Calculated properties

ScCu4Cd (No. 216), -1.2% biaxial strain in the (110) plane by PET-MAD-S 1.6 (machine-learned potential) -> mean atomic volume 14 Å³/atom